Relaxed structures from a DFT study of interstitial As at the Frank partial of interstitial type in Si (Fd-3m)

They can include metastable forms and reference structures, such as a clean host or a free molecule. Learned potentials proposed many of the starting structures, and made any amorphous part.

The defect in the dipole's cell (AsSi624, charge -1), relaxed in r2SCAN:
625
Lattice="20.0514 -20.3168 -0.0005 20.2121 20.3168 -0.0013 0 0 15.3992" pbc="T T T"
Si 25.346 -12.401 0.02
Si 18.632 -9.753 0.022
Si 14.102 -9.138 0.008
Si 20.885 -9.011 0.038
Si 14.133 -6.748 0.044
Si 23.333 5.912 0.045
Si 25.561 6.792 0.014
Si 18.811 9.019 0.032
Si 21.061 9.769 0.01
Si 14.345 12.388 0.019
Si 25.362 -10.06 0.054
Si 27.65 -9.539 0.097
Si 27.645 -7.16 0.107
Si 20.917 -6.658 0.075
Si 29.911 -6.582 0.116
Si 23.199 -5.976 0.09
Si 16.366 -5.885 0.065
Si 29.933 -4.184 0.138
Si 23.251 -3.594 0.127
Si 16.387 -3.507 0.113
Si 25.55 -2.896 0.144
Si 11.809 -2.797 0.119
Si 18.663 -2.734 0.117
Si 21.036 2.749 0.105
Si 23.307 3.532 0.084
Si 16.455 3.605 0.127
Si 16.502 5.979 0.09
Si 9.775 6.558 0.127
Si 18.78 6.668 0.066
Si 12.041 7.136 0.112
Si 12.042 9.515 0.094
Si 14.328 10.046 0.054
Si 25.51 -0.46 0.211
Si 18.717 -0.364 0.176
Si 20.991 0.377 0.165
Si 14.168 2.898 0.16
Si 9.755 4.163 0.174
Si 14.182 0.481 0.274
Si 11.923 -0.288 0.424
As 29.588 0.404 1.066
Si 8.304 -1.336 1.477
Si 6.017 -1.136 1.604
Si 33.59 1.13 1.61
Si 35.8 -1.939 1.74
Si 33.668 -1.127 1.655
Si 5.95 1.125 1.66
Si 3.839 1.954 1.747
Si 22.09 18.348 1.74
Si 19.727 -19.145 1.765
Si 6.405 -4.768 1.843
Si 8.521 -3.63 1.844
Si 37.788 1.982 1.756
Si 22.142 16.006 1.837
Si 19.942 19.16 1.762
Si 24.108 -16.063 1.875
Si 17.537 -15.99 1.853
Si 19.736 -15.201 1.865
Si 26.434 -13.256 1.944
Si 13.06 -13.147 1.886
Si 19.736 -12.869 1.905
Si 15.247 -12.199 1.902
Si 21.975 -12.145 1.922
Si 15.258 -9.843 1.933
Si 10.802 -9.552 1.897
Si 10.872 -7.181 1.89
Si 33.336 -4.762 1.916
Si 35.624 -4.246 1.873
Si 6.354 4.736 1.901
Si 33.301 4.853 1.872
Si 26.722 6.039 1.939
Si 28.827 7.221 1.897
Si 22.212 9.03 1.936
Si 28.899 9.594 1.893
Si 24.441 9.887 1.916
Si 17.718 12.151 1.918
Si 24.453 12.246 1.884
Si 19.953 12.882 1.895
Si 13.259 13.233 1.949
Si 26.638 13.223 1.867
Si 19.946 15.215 1.857
Si 28.738 -10.452 2.026
Si 22.001 -9.809 1.96
Si 24.281 -9.186 1.981
Si 17.49 -9.004 1.95
Si 31.005 -7.514 2.03
Si 24.311 -6.821 2.013
Si 17.515 -6.643 1.987
Si 26.597 -6.208 2.036
Si 12.98 -6.006 1.973
Si 19.778 -5.878 2.002
Si 12.979 -3.576 2.034
Si 19.816 -3.516 2.037
Si 15.234 -2.722 2.044
Si 24.464 2.748 2.012
Si 19.887 3.53 2.028
Si 26.712 3.604 1.969
Si 31.15 3.83 1.959
Si 19.924 5.893 1.992
Si 13.11 6.204 2.039
Si 22.186 6.667 1.97
Si 15.392 6.822 2.012
Si 8.689 7.488 2.038
Si 15.419 9.184 1.979
Si 17.694 9.815 1.954
Si 10.955 10.427 2.022
Si 26.644 -3.794 2.076
Si 22.104 -2.79 2.051
Si 22.143 -0.415 2.09
Si 17.578 0.426 2.109
Si 24.413 0.356 2.134
Si 31.393 1.558 2.115
Si 17.601 2.801 2.053
Si 10.791 3.157 2.133
Si 13.07 3.8 2.075
Si 28.965 -3.291 2.183
Si 15.313 -0.331 2.17
Si 10.878 0.723 2.424
Si 29.213 -0.993 2.883
Si 8.828 -0.064 3.339
Si 5.039 -1.928 3.55
Si 7.149 1.596 3.58
Si 34.606 1.936 3.566
Si 20.748 -18.343 3.691
Si 32.717 -1.64 3.696
Si 2.884 -1.159 3.654
Si 36.817 -1.144 3.674
Si 2.836 1.154 3.671
Si 36.773 1.173 3.667
Si 18.912 18.358 3.682
Si 20.816 -15.999 3.785
Si 23.035 -15.264 3.802
Si 16.444 -15.223 3.786
Si 23.067 -12.951 3.844
Si 16.406 -12.896 3.821
Si 18.624 -12.095 3.834
Si 11.945 -10.2 3.83
Si 9.721 -6.528 3.804
Si 5.198 -4.218 3.758
Si 9.746 -4.144 3.791
Si 31.099 0.008 3.827
Si 7.439 3.88 3.821
Si 34.484 4.234 3.779
Si 32.096 7.758 3.819
Si 25.601 9.173 3.84
Si 27.752 10.252 3.818
Si 21.068 12.111 3.823
Si 27.81 12.614 3.796
Si 23.283 12.919 3.804
Si 16.624 12.954 3.839
Si 23.24 15.241 3.767
Si 16.651 15.27 3.8
Si 18.866 16.013 3.777
Si 25.349 -12.397 3.869
Si 25.367 -10.055 3.904
Si 18.635 -9.753 3.871
Si 27.654 -9.53 3.946
Si 14.101 -9.136 3.861
Si 20.887 -9.01 3.887
Si 14.133 -6.747 3.896
Si 20.919 -6.658 3.922
Si 23.201 -5.974 3.939
Si 16.366 -5.884 3.915
Si 32.276 -3.904 3.856
Si 27.898 2.834 3.914
Si 23.315 3.527 3.938
Si 29.901 4.26 3.872
Si 23.337 5.906 3.896
Si 16.501 5.979 3.939
Si 29.952 6.628 3.852
Si 18.78 6.669 3.914
Si 25.568 6.778 3.866
Si 18.811 9.02 3.88
Si 12.043 9.513 3.945
Si 21.06 9.769 3.858
Si 14.329 10.042 3.905
Si 14.348 12.383 3.874
Si 27.662 -7.149 3.962
Si 29.943 -6.623 3.998
Si 23.248 -3.599 3.971
Si 16.387 -3.506 3.962
Si 25.539 -2.893 4
Si 11.808 -2.797 3.968
Si 18.663 -2.734 3.966
Si 18.722 -0.364 4.022
Si 20.999 0.376 4.009
Si 21.041 2.747 3.953
Si 14.168 2.897 4.008
Si 16.454 3.605 3.975
Si 9.754 4.162 4.024
Si 9.774 6.556 3.977
Si 12.041 7.135 3.961
Si 29.973 -4.25 4.073
Si 25.557 -0.473 4.073
Si 14.179 0.48 4.121
Si 11.92 -0.288 4.272
Si 27.824 0.312 4.256
Si 8.303 -1.335 5.326
Si 6.015 -1.135 5.452
Si 5.946 1.125 5.51
Si 33.768 1.147 5.546
Si 19.73 -19.145 5.61
Si 33.854 -1.117 5.62
Si 31.501 1.386 5.641
Si 3.834 1.954 5.598
Si 37.793 1.984 5.603
Si 22.081 18.352 5.584
Si 19.93 19.159 5.607
Si 24.107 -16.063 5.724
Si 17.543 -15.988 5.704
Si 19.741 -15.201 5.715
Si 13.059 -13.183 5.735
Si 10.87 -7.175 5.742
Si 6.405 -4.767 5.692
Si 35.65 -4.26 5.737
Si 8.521 -3.629 5.693
Si 35.936 -1.966 5.654
Si 31.17 3.691 5.737
Si 6.353 4.736 5.749
Si 33.291 4.806 5.716
Si 24.454 12.244 5.731
Si 19.952 12.883 5.743
Si 26.638 13.223 5.717
Si 19.946 15.215 5.706
Si 22.139 16.01 5.684
Si 26.435 -13.256 5.793
Si 19.738 -12.869 5.754
Si 15.244 -12.212 5.751
Si 21.976 -12.145 5.772
Si 15.257 -9.853 5.782
Si 22.001 -9.81 5.809
Si 10.799 -9.543 5.753
Si 24.28 -9.187 5.83
Si 17.488 -9.009 5.799
Si 17.514 -6.647 5.835
Si 12.979 -6.003 5.824
Si 19.777 -5.88 5.85
Si 33.358 -4.759 5.772
Si 26.714 3.601 5.836
Si 19.924 5.893 5.839
Si 26.718 6.04 5.798
Si 22.186 6.666 5.818
Si 28.802 7.26 5.773
Si 22.211 9.029 5.784
Si 15.419 9.183 5.831
Si 28.889 9.621 5.757
Si 17.693 9.816 5.802
Si 24.442 9.884 5.761
Si 17.717 12.152 5.767
Si 13.27 13.235 5.806
Si 28.74 -10.45 5.875
Si 31.022 -7.534 5.904
Si 24.307 -6.823 5.861
Si 26.59 -6.209 5.886
Si 26.63 -3.8 5.919
Si 12.977 -3.576 5.883
Si 19.813 -3.517 5.885
Si 22.101 -2.792 5.897
Si 15.232 -2.722 5.893
Si 22.139 -0.417 5.937
Si 24.466 2.739 5.867
Si 17.6 2.8 5.9
Si 19.886 3.529 5.875
Si 13.07 3.798 5.924
Si 13.11 6.202 5.889
Si 15.391 6.821 5.862
Si 8.689 7.489 5.887
Si 10.963 10.414 5.883
Si 28.91 -3.161 5.982
Si 15.311 -0.331 6.016
Si 24.41 0.345 5.975
Si 17.575 0.426 5.952
Si 10.79 3.155 5.982
Si 28.836 -0.701 6.268
Si 10.878 0.721 6.274
Si 8.826 -0.063 7.188
Si 5.036 -1.927 7.398
Si 30.848 0.039 7.36
Si 7.146 1.595 7.43
Si 20.741 -18.343 7.546
Si 32.554 -1.601 7.473
Si 2.879 -1.16 7.502
Si 2.83 1.154 7.522
Si 34.711 1.963 7.477
Si 20.817 -16 7.636
Si 16.453 -15.212 7.637
Si 5.198 -4.216 7.607
Si 9.745 -4.14 7.642
Si 36.898 -1.14 7.574
Si 36.849 1.174 7.551
Si 34.497 4.251 7.633
Si 23.28 12.925 7.647
Si 23.239 15.246 7.613
Si 18.877 16.007 7.636
Si 18.971 18.35 7.564
Si 23.036 -15.265 7.653
Si 23.066 -12.951 7.694
Si 16.413 -12.89 7.671
Si 25.348 -12.398 7.718
Si 18.629 -12.092 7.684
Si 11.947 -10.209 7.675
Si 18.635 -9.751 7.72
Si 14.101 -9.141 7.709
Si 20.887 -9.011 7.737
Si 7.594 -7.692 7.654
Si 14.132 -6.75 7.744
Si 9.72 -6.524 7.657
Si 32.263 -3.889 7.682
Si 7.438 3.88 7.671
Si 29.936 4.196 7.669
Si 23.331 5.907 7.746
Si 29.971 6.581 7.669
Si 25.559 6.784 7.716
Si 32.096 7.746 7.659
Si 18.81 9.02 7.728
Si 25.595 9.178 7.69
Si 21.058 9.77 7.705
Si 27.743 10.266 7.679
Si 21.067 12.112 7.67
Si 14.353 12.384 7.729
Si 16.631 12.948 7.697
Si 16.662 15.261 7.664
Si 25.367 -10.055 7.753
Si 27.654 -9.531 7.794
Si 27.655 -7.149 7.807
Si 20.915 -6.66 7.771
Si 29.923 -6.577 7.823
Si 23.195 -5.977 7.787
Si 16.364 -5.886 7.763
Si 23.238 -3.602 7.82
Si 16.384 -3.509 7.81
Si 25.522 -2.893 7.844
Si 11.808 -2.797 7.819
Si 18.658 -2.736 7.812
Si 20.98 0.375 7.849
Si 21.034 2.747 7.802
Si 27.884 2.831 7.777
Si 23.307 3.526 7.785
Si 16.453 3.604 7.823
Si 16.501 5.977 7.787
Si 9.775 6.555 7.826
Si 18.778 6.669 7.761
Si 12.043 7.128 7.814
Si 12.047 9.503 7.801
Si 14.331 10.042 7.757
Si 29.947 -4.179 7.865
Si 25.51 -0.472 7.94
Si 18.71 -0.365 7.867
Si 14.167 2.897 7.857
Si 9.753 4.16 7.873
Si 14.181 0.48 7.971
Si 11.921 -0.288 8.122
Si 27.764 0.313 8.069
Si 8.299 -1.333 9.175
Si 6.011 -1.135 9.303
Si 33.675 1.148 9.341
Si 31.388 1.358 9.27
Si 33.742 -1.115 9.398
Si 5.944 1.126 9.361
Si 3.832 1.953 9.449
Si 19.753 -19.145 9.484
Si 6.403 -4.761 9.544
Si 8.52 -3.626 9.544
Si 35.851 -1.952 9.47
Si 37.822 1.988 9.489
Si 22.148 16.005 9.54
Si 22.111 18.347 9.45
Si 19.97 19.16 9.481
Si 24.106 -16.064 9.575
Si 17.547 -15.985 9.557
Si 19.744 -15.2 9.567
Si 26.434 -13.257 9.642
Si 13.054 -13.188 9.58
Si 19.738 -12.868 9.605
Si 15.239 -12.217 9.598
Si 21.975 -12.147 9.622
Si 15.253 -9.857 9.631
Si 10.801 -9.549 9.597
Si 17.484 -9.012 9.648
Si 10.872 -7.179 9.59
Si 33.335 -4.746 9.612
Si 35.632 -4.253 9.581
Si 31.164 3.664 9.565
Si 6.353 4.735 9.6
Si 33.281 4.799 9.561
Si 26.711 6.049 9.643
Si 28.82 7.226 9.599
Si 22.206 9.035 9.632
Si 28.898 9.597 9.595
Si 24.429 9.906 9.6
Si 17.724 12.146 9.622
Si 24.448 12.26 9.575
Si 19.958 12.879 9.597
Si 13.258 13.245 9.648
Si 26.635 13.231 9.57
Si 19.954 15.21 9.561
Si 28.738 -10.452 9.722
Si 21.998 -9.812 9.659
Si 24.276 -9.191 9.679
Si 31.006 -7.516 9.729
Si 24.299 -6.829 9.709
Si 17.508 -6.651 9.684
Si 26.582 -6.216 9.732
Si 12.98 -6.005 9.672
Si 19.77 -5.885 9.698
Si 12.979 -3.576 9.733
Si 19.802 -3.523 9.734
Si 22.084 -2.797 9.743
Si 15.234 -2.723 9.744
Si 24.452 2.74 9.715
Si 17.595 2.8 9.75
Si 19.877 3.531 9.721
Si 26.699 3.618 9.679
Si 19.918 5.895 9.688
Si 13.111 6.2 9.742
Si 22.177 6.671 9.663
Si 15.393 6.818 9.711
Si 8.688 7.487 9.736
Si 15.422 9.178 9.679
Si 17.697 9.811 9.655
Si 10.956 10.425 9.722
Si 26.616 -3.809 9.755
Si 28.895 -3.165 9.801
Si 22.095 -0.421 9.783
Si 24.343 0.343 9.814
Si 17.575 0.426 9.804
Si 10.79 3.155 9.832
Si 13.071 3.797 9.776
Si 15.311 -0.332 9.867
Si 28.83 -0.714 10.004
Si 10.879 0.721 10.124
Si 8.827 -0.063 11.037
Si 30.83 0.072 11.093
Si 5.048 -1.926 11.257
Si 32.519 -1.594 11.301
Si 7.149 1.596 11.278
Si 34.615 1.94 11.301
Si 20.757 -18.342 11.412
Si 2.895 -1.159 11.366
Si 36.851 -1.142 11.388
Si 2.843 1.154 11.383
Si 36.778 1.172 11.387
Si 18.936 18.353 11.396
Si 20.817 -15.999 11.489
Si 23.036 -15.266 11.504
Si 16.444 -15.221 11.484
Si 23.064 -12.953 11.544
Si 16.404 -12.897 11.52
Si 18.621 -12.098 11.533
Si 11.948 -10.209 11.522
Si 7.599 -7.698 11.498
Si 9.722 -6.525 11.503
Si 5.2 -4.216 11.463
Si 9.747 -4.141 11.49
Si 32.237 -3.885 11.528
Si 7.439 3.88 11.521
Si 29.934 4.178 11.505
Si 34.485 4.236 11.474
Si 29.979 6.567 11.51
Si 25.536 6.837 11.532
Si 32.096 7.747 11.504
Si 25.586 9.212 11.522
Si 27.753 10.258 11.516
Si 21.07 12.11 11.525
Si 16.626 12.95 11.541
Si 23.284 12.918 11.506
Si 23.243 15.24 11.471
Si 16.656 15.264 11.503
Si 18.871 16.008 11.48
Si 25.346 -12.402 11.568
Si 25.361 -10.061 11.602
Si 18.629 -9.757 11.569
Si 27.649 -9.539 11.642
Si 14.101 -9.14 11.558
Si 20.88 -9.018 11.586
Si 14.133 -6.75 11.594
Si 20.906 -6.668 11.62
Si 23.183 -5.99 11.635
Si 16.365 -5.886 11.615
Si 21.023 2.75 11.648
Si 27.863 2.841 11.604
Si 23.289 3.536 11.623
Si 23.324 5.918 11.59
Si 16.501 5.978 11.64
Si 18.78 6.667 11.615
Si 18.811 9.018 11.582
Si 12.042 9.514 11.645
Si 21.06 9.769 11.559
Si 14.33 10.039 11.6
Si 14.349 12.378 11.564
Si 27.644 -7.161 11.653
Si 29.913 -6.59 11.661
Si 29.92 -4.2 11.688
Si 23.219 -3.615 11.664
Si 16.385 -3.509 11.662
Si 25.499 -2.92 11.682
Si 11.809 -2.796 11.668
Si 18.661 -2.735 11.667
Si 25.452 -0.496 11.748
Si 18.706 -0.365 11.724
Si 27.679 0.29 11.742
Si 20.974 0.378 11.707
Si 14.168 2.896 11.709
Si 16.454 3.604 11.676
Si 9.754 4.161 11.723
Si 9.774 6.556 11.676
Si 12.041 7.134 11.662
Si 14.182 0.48 11.822
Si 11.923 -0.288 11.972
Si 8.31 -1.334 13.028
Si 31.308 1.34 13.093
Si 6.024 -1.135 13.158
Si 33.741 -1.125 13.218
Si 5.956 1.126 13.214
Si 33.608 1.137 13.194
Si 19.722 -19.146 13.325
Si 35.851 -1.952 13.307
Si 3.846 1.955 13.304
Si 37.78 1.981 13.322
Si 22.089 18.349 13.294
Si 19.941 19.159 13.318
Si 24.109 -16.062 13.426
Si 17.533 -15.992 13.406
Si 19.732 -15.206 13.418
Si 13.049 -13.189 13.426
Si 15.236 -12.217 13.447
Si 10.802 -9.545 13.443
Si 10.872 -7.177 13.438
Si 6.407 -4.768 13.394
Si 33.342 -4.771 13.432
Si 35.631 -4.254 13.422
Si 8.523 -3.629 13.394
Si 26.635 3.748 13.427
Si 31.161 3.653 13.416
Si 33.277 4.797 13.401
Si 26.688 6.132 13.446
Si 28.831 7.23 13.439
Si 28.902 9.599 13.442
Si 24.454 12.247 13.434
Si 19.953 12.881 13.446
Si 26.64 13.222 13.418
Si 19.947 15.213 13.41
Si 22.142 16.006 13.389
Si 26.435 -13.256 13.493
Si 19.729 -12.876 13.455
Si 21.966 -12.158 13.472
Si 15.254 -9.856 13.48
Si 21.985 -9.826 13.509
Si 24.26 -9.213 13.53
Si 17.485 -9.011 13.498
Si 17.512 -6.649 13.536
Si 12.98 -6.004 13.522
Si 24.44 2.761 13.547
Si 6.355 4.737 13.45
Si 19.922 5.893 13.542
Si 22.182 6.67 13.518
Si 22.211 9.032 13.486
Si 15.419 9.183 13.53
Si 17.695 9.815 13.505
Si 24.44 9.889 13.463
Si 17.718 12.15 13.469
Si 13.259 13.226 13.484
Si 28.737 -10.45 13.573
Si 31.003 -7.511 13.577
Si 24.272 -6.859 13.559
Si 26.545 -6.268 13.582
Si 19.775 -5.882 13.551
Si 26.547 -3.884 13.6
Si 12.979 -3.576 13.583
Si 19.813 -3.519 13.589
Si 28.796 -3.267 13.617
Si 22.101 -2.793 13.599
Si 15.234 -2.723 13.594
Si 28.62 -0.853 13.592
Si 22.111 -0.415 13.637
Si 17.598 2.8 13.603
Si 19.883 3.53 13.577
Si 13.071 3.8 13.625
Si 13.111 6.204 13.589
Si 15.392 6.822 13.562
Si 8.689 7.489 13.586
Si 10.954 10.429 13.572
Si 15.312 -0.332 13.72
Si 17.575 0.426 13.66
Si 24.369 0.358 13.659
Si 10.791 3.156 13.682
Si 10.883 0.722 13.974
Si 30.675 -0.349 14.549
Si 8.834 -0.064 14.891
Si 5.041 -1.928 15.101
Si 32.526 -1.69 15.099
Si 7.157 1.596 15.132
Si 34.587 1.955 15.127
Si 20.748 -18.343 15.246
Si 2.886 -1.16 15.207
Si 36.836 -1.14 15.234
Si 27.594 0.609 15.188
Si 2.836 1.153 15.224
Si 36.753 1.174 15.233
Si 18.925 18.357 15.246
Si 20.815 -16.001 15.336
Si 16.434 -15.22 15.336
Si 7.6 -7.703 15.348
Si 5.199 -4.218 15.309
Si 9.748 -4.143 15.342
Si 27.786 3.029 15.313
Si 34.467 4.249 15.327
Si 23.241 15.241 15.318
Si 18.865 16.012 15.329
Si 23.035 -15.266 15.354
Si 23.064 -12.953 15.394
Si 16.401 -12.894 15.37
Si 18.62 -12.096 15.384
Si 11.947 -10.204 15.37
Si 9.722 -6.528 15.354
Si 32.259 -3.962 15.36
Si 7.441 3.882 15.371
Si 29.955 4.181 15.36
Si 29.985 6.571 15.363
Si 32.1 7.753 15.353
Si 25.597 9.181 15.393
Si 27.753 10.251 15.367
Si 21.068 12.111 15.374
Si 23.283 12.919 15.355
Si 16.624 12.954 15.391
Si 16.649 15.269 15.353
